When a neutral Ti vacancy defect in TiMoN2 [P-6m2] (36-atom cell, μ_i = μ_i(pure element)) is calculated with DFT (r2SCAN) (remark: doubtful: it includes the strain energy of another functional's geometry), the defect formation energy is 2.22 eV.